{"formula": "Re₆Se₇I₄", "sg": "#161", "case": "Re vacancy defect, site 18b at 0.16 0.02 0.57, in equilibrium with the phases into which the crystal would decompose", "xc": "r2SCAN+rVV10 with HSE06 band edges", "remark": "further charges may be stable", "midgap formation energy [eV]": 3.27}
{"formula": "Mg₅Rh(0 0 1) surface", "sg": "#12", "case": "Mg-terminated, with Mg and Mg beneath and, on the other side, Mg-terminated, with Mg and Rh beneath", "xc": "r2SCAN meta-GGA", "γ_avg [J/m2]": 0.79, "half the trace of the mean surface stress tensor (tensile positive) [N/m]": 1.1}
{"formula": "Sc₆InS₄(0 0 1) surface", "sg": "#63", "case": "Sc-terminated, with S beneath and, on the other side, S-terminated, with Sc beneath", "xc": "r2SCAN meta-GGA", "γ_avg [J/m2]": 1.22, "half the trace of the mean surface stress tensor (tensile positive) [N/m]": 0.5}
{"formula": "wurtzite BeO", "sg": "#186", "case": "Be vacancy defect", "xc": "HSE06 hybrid DFT", "magnetic moment (q = +1) [μ_B]": 3, "magnetic moment (q = 0) [μ_B]": 2, "magnetic moment (q = -1) [μ_B]": 1, "magnetic moment (q = -2) [μ_B]": 0}